Computed values

Cu2BiSbS4 in P21/m; r²SCAN+D3(BJ); theoretical smallest direct gap 1.071 eV
K3B2Nb3O12 in #157, (0001) plane strained biaxially by +1.6%; PBE0@PBE; theoretical smallest direct gap 4.745 eV